## orthorhombic In2Ag3La in Cmmm
r²SCAN results
shear modulus: 34.5 GPa
Young's modulus: 90.1 GPa
Poisson ratio: 0.31
density: 8.45 g/cm³
hydrostatic bulk modulus: 77.0 GPa
universal anisotropy index: 0.11